Calculated properties

Calculations on the thallium gallium protactinium fluoride Tl₂GaPaF₈ (space group I4̄m2, No. 119) with DFT-r2SCAN yield a splitting of the top two valence bands of 0.13 eV. With r2SCAN+U, we obtain for the barium vanadium oxide BaV₈O₁₆ (space group P1̄, No. 2) a mean atoms-in-molecules (AIM) basin volume for Ba of 25.1 Å^3, a mean atoms-in-molecules (AIM) basin volume for V of 7.1 Å^3 and a mean atoms-in-molecules (AIM) basin volume for O of 12.7 Å^3. Calculations on CeY2S5 (space group Cmcm) with r2SCAN+rVV10 yield a V/N of 28.6 A^3/atom. Calculations on the rubidium silver cerium fluoride RbAgCeF₆ (space group P312, No. 149) with DFT-r2SCAN yield a dNN(Ce–F) of 2.17 Å, a dNN(Ag–F) of 2.46 Å and a dNN(Rb–F) of 2.83 Å. With r2SCAN + SOC, we obtain for C₆H₁₁N₃O₆ (space group P1̄, No. 2) a SOC-induced valence-band spin splitting of 0.00 meV, a valence-band spin-splitting constant of 0.00 eV Å, a CB spin splitting of 0.00 meV and a k-linear conduction-band spin-splitting coefficient of 0.00 eV Å. With DFT-r2SCAN, we obtain for the manganese cobalt rhodium antimonide MnCoRhSb (space group F4̄3m, No. 216) an ε2 at 0.5 eV excluding the intraband (Drude) term of 20, an ε2 at 0.75 eV excluding the intraband (Drude) term of 5.0, an ε2 at 1 eV excluding the intraband (Drude) term of 2.1, an ε2 at 1.25 eV excluding the intraband (Drude) term of 2.8, an ε2 at 1.5 eV excluding the intraband (Drude) term of 3.9 and an ε2 at 2 eV excluding the intraband (Drude) term of 12. With DFT-r2SCAN, we obtain for the strontium aluminum zirconium sulfide Sr₂AlZrS₅ (space group Cmc2₁, No. 36) an Al-site Vzz of -1.84 ×10²¹ V/m², an electric field gradient asymmetry η at the aluminum nucleus of 0.78, an Al quadrupolar coupling constant CQ (absolute value) of 6.51 MHz, a maximum aluminum nuclear quadrupole resonance (NQR) frequency of 1.79 MHz, a Zr-site Vzz of -2.99 ×10²¹ V/m² and an electric field gradient asymmetry η at the zirconium nucleus of 0.25. Calculations on Sb-121 Mossbauer data on gadolinium copper antimonide GdCuSb₂ (space group P4/nmm, No. 129) with DFT-r2SCAN yield an average Mössbauer isomer shift (IS) referenced to InSb of 0.19 mm/s.